Simulation summary

formula, symmetry, case, functional, remark, result
α-AlLuB₄, -, "r2SCAN structure, axes c < a < b", r2SCAN+SOC + Boltzmann transport with a constant relaxation time, the same calculation in r2SCAN missed its lab check on Hall coefficients for a constant mean free path; the mean Hall coefficient's sign depends on the scattering that is assumed; so anisotropic that a polycrystal's value can lie far from the mean, "ordinary RH (B ∥ a, B → 0, 295 K) 4.05 ×10⁻¹⁰ m³/C; ordinary RH at 295 K (H ∥ b, low-field limit, negative if electron-like) -2.31 ×10⁻¹⁰ m³/C; low-field ordinary RH (295 K, H ∥ c) -8.07 ×10⁻¹⁰ m³/C; ordinary ⟨RH⟩ (295 K, B → 0, orientation average) -2.11 ×10⁻¹⁰ m³/C"
the gas-phase reaction Zn(allyl)Me → ZnMe + allyl, -, -, a collision-limit estimate on CCSD(T)//PBE0-D3(BJ), not checked against measurements; the program warned about an electronic state, "log10(k∞,max/s⁻¹) at 200 °C -11.0; log10(k∞,max/s⁻¹) at 300 °C -6.0; log10(k∞,max/s⁻¹) at 400 °C -2.5"
gaseous ZrCl3(OSiMe3), -, name: trichloro(trimethylsiloxo)zirconium, binary-encounter-Bethe (BEB) theory on Hartree-Fock orbitals with an ωB97M-V threshold, not checked against measurements; Hartree-Fock's electronic state may differ from DFT's, maximum total ionisation cross section by electron impact 24.9 Å²; electron kinetic energy at the ionisation cross-section peak (E_peak) 75 eV
"α-cristobalite SiO₂(101) carrying 4.9 Q3 silanols per nm², with 2.5 OH per nm² exchanged for Cl", -, 1.63 nm² cell, HSE06//r2SCAN+rVV10, -, valence band maximum of the slab relative to vacuum -9.28 eV; LUMO energy of the slab with respect to the vacuum level -1.52 eV
hydrogenated amorphous silicon-carbon alloy (a-SiC:H) with 42 at.% H (model composition Si₄₀C₄₄H₆₀), -, "reaction Si-H + HCl → Si-Cl + H2 of one molecule with one Si-H bond, at one 1.48 Å bond picked as typical, with the attacked Si bonded to H at 1.48, C at 1.85, C at 1.87 and C at 1.89 Å, and the leaving H to 1 Si, in the product", r2SCAN+rVV10, the glass is a bond-switching model, Si–Cl distance (attacked atom to the molecule's Cl) 2.11 angstrom
amorphous In-Zn mixed oxide with a molar In-to-Zn ratio of 5:1, -, "In atom (with a share of the trapped electrons; neighbours O at 2.13, 2.25, 2.26 and 2.40 Å; nearest metal In at 2.89 Å; 1.94 Å from the defect) at an O vacancy holding one H (charge -1; as H on metal; the missing O was bonded to 3 In; nearest metals In at 1.9 Å, In at 2.0 Å, In at 2.4 Å, In at 2.7 Å and Zn at 4.0 Å)", r2SCAN, "a learned potential made the glass; the structure isn't a minimum in HSE06; it may ionize in a larger cell; metals trap two of the electrons, and in HSE06 such forms are almost never as stable as charge +1", ns(defect) − ns(no defect) within the same atom's sphere 0.17
electron-induced dipolar dissociation of gaseous BHCl₂ into H⁻ and BCl₂⁺, -, -, B2GP-PLYP-D3(BJ)//ωB97X-D3(BJ), not checked against measurements, thermochemical threshold at 0 K 11.17 eV
indium gallium zinc oxide (InGaZnO₄), "P2/m, #10", "complex formed by O-site F and interstitial F (F_O–Fᵢ), with its cations ordered, in its lowest form at each charge", r2SCAN, not checked against measurements, "minimum principal component of the elastic dipole tensor for q = 0 (positive = expansive) 6.7 eV; second-largest principal component of the elastic dipole tensor for charge state 0 (positive if the defect expands the lattice) 13.3 eV; P1 in the 0 charge state (elastic dipole principal values ordered P1 ≥ P2 ≥ P3, positive for dilatation of the crystal) 17.1 eV"
indium arsenide (InAs), "P6₃mc, #186", "prismatic-plane stacking fault on (112̄0), with a shift of 1/2[1-101]", PBEsol on r2SCAN geometries, not checked against measurements, fault energy per unit area 312 mJ/m²
"loss of one F atom from adsorbed SiClF to the surface, forming SiCl* and F*, on Si-terminated MoSi₂(112) in the tetragonal phase", -, -, rev-vdW-DF2, the saddle has no imaginary mode on a rigid slab; the surface itself rearranges, length of the breaking F-Si bond in the transition state 1.72 angstrom; net Bader charge of the adsorbate at the transition state -0.36 e; ZPE correction to the forward barrier -0.02 eV
reaction Ni(PF3)4(g) + AlH3(N(CH3)3)(g) → NiAl(s) + N(CH3)3(g) + 4 PF3(g) + 3/2 H2(g), -, -, ωB97M-V with measured sublimation enthalpies and rev-vdW-DF2's formation energy of the solid, this method missed its lab check, ΔrH(298 K) -0.13 eV
beta-Si₃N₄, -, "interstitial Ti (Tiᵢ), charge +2, spin 1, about S6 symmetry, nucleus: N with 3 Si at 1.77 to 1.78 Å and 1 Ti at 2.39 Å, 2.39 Å from the atom with the most spin, mean of 6 alike", HSE06, -, principal component of A(¹⁴N) with the smallest absolute value -0.42 MHz; ¹⁴N A-tensor eigenvalue of intermediate magnitude -0.63 MHz; A(¹⁴N) principal value (largest in magnitude) -0.99 MHz; core-polarization contribution to the ¹⁴N isotropic hyperfine coupling constant 0.25 MHz
ferroelectric orthorhombic HfO₂, -, "complex formed by Hf-site Si and interstitial H (Si_Hf–Hᵢ), charge -1, C1 symmetry, local vibrational mode: the highest of 6, mainly a stretch of Si-H", HSE06 at r2SCAN's lattice, -, vibrational frequency in the harmonic approximation 2736 cm-1
reaction CCC* → C2* + C* on Si-terminated ZrSi2(021) (axes c < a < b), -, -, RPBE//rev-vdW-DF2, not checked against measurements, reaction energy at infinite separation of the adsorbed species 0.04 eV
S interstitial at the asymmetric 70° (10 6̄ 4̄ 1)/(8 6̄ 2̄ 9̄) grain boundary in hcp Ru, -, "site ranked 11 of 76 from the most stable by a learned potential, 0.99 solute atoms per nm²", r2SCAN, -, d_min(S-Ru) 2.26 angstrom; Bader charge of the S solute -0.59 e; Voronoi volume of the S solute 12.8 Å^3
amorphous Al₂O₃ surface bearing 7.2 OH groups per nm², -, "reaction O-[C3H9Si]* + MoO2Cl2 → O-MoOCl2(O[C3H9Si])* at a full inhibitor layer of (dimethylamino)trimethylsilane (bound by SiMe3(NMe2) + H* → SiC3H9* + C2H7N; 2.7 per nm²), less one molecule per cell,, 1.11 nm² cell", optB88-vdW//r2SCAN+rVV10, not checked against measurements; one patch of a glass that a learned potential made; the slab has a lower form, "ΔE, separated reactants → adsorbed products -1.33 eV"